Computed values

amorphous Ga-Zn oxide (Ga:Zn = 5:1), O atom (neighbours Ga at 1.78 Å (which has 4 O), Ga at 1.79 Å (5 O); 2.93 Å from the defect) at an O vacancy (charge 0; the missing O was bonded to 3 Ga; nearest metals Ga at 1.4 Å, Ga at 1.5 Å, Ga at 2.1 Å, Ga at 3.2 Å and Ga at 3.3 Å), 1 eV broadening, energy scale calibrated to ZnO's measured peak by r2SCAN with half a core hole (remark: not checked against measurements; a learned potential made the glass) → peak absorption cross section at the oxygen K edge (1st peak out of 2) 0.90 Mb, σ_peak (O K-edge, 2nd of 2 peaks) 0.95 Mb
a-InGaZnO4 cooled at a rate of 270 × 10¹² K/s, O atom (of a hydroxyl; neighbours Ga at 1.93 Å (which has 4 O), Zn at 2.00 Å (4 O), Ga at 2.29 Å (5 O); H at 0.968 Å; 0.97 Å from the defect) at interstitial H (charge +1; as a hydroxyl; nearest metals Ga at 2.5 Å, Zn at 2.5 Å, Ga at 2.7 Å, Ga at 3.4 Å and In at 3.4 Å), 1 eV broadening, energies calibrated against the measured ZnO peak by LAK with a full core hole on r2SCAN geometries (remark: not checked against measurements; a learned potential made the glass) → peak absorption cross section at the oxygen K edge (1st peak out of 2) 1.40 Mb, σ_peak (O K-edge, 2nd of 2 peaks) 0.66 Mb
amorphous Ga2O3, O atom (neighbours Ga at 1.84 Å (which has 4 O), Ga at 1.86 Å (5 O), Ga at 2.04 Å (5 O)), defect-free, quenched sample 5, 1 eV broadening, energy scale calibrated to ZnO's measured peak by r2SCAN with a full core hole (remark: not checked against measurements; a learned potential made the glass) → peak absorption cross section at the oxygen K edge (1st peak out of 3) 1.41 Mb, σ_peak (O K-edge, 2nd of 3 peaks) 0.81 Mb, absolute height of the 3rd of 3 oxygen K-edge absorption peaks 0.71 Mb
a-Ga-Zn-O (cation ratio Ga:Zn = 2:1), O atom (neighbours Ga at 1.83 Å (which has 4 O), Ga at 1.89 Å (4 O), Ga at 1.91 Å (5 O)), undefected host, quenched structure no. 7, broadening width 1 eV, energies corrected to reproduce the experimental peak in ZnO by LAK with a full core hole on r2SCAN geometries (remark: not checked against measurements; a learned potential made the glass) → peak absorption cross section at the oxygen K edge (1st peak out of 2) 1.32 Mb, σ_peak (O K-edge, 2nd of 2 peaks) 0.71 Mb